ordered Ta0.5Nb0.5N (10-10) (space group P-62m), 5.9 Å thick | DFT-r2SCAN | surface formation energy 3.25 J/m2
CoAgAl2 (100) (space group I-4m2), 9.1 Å thick | EAM (force field) | surface formation energy 1.20 J/m2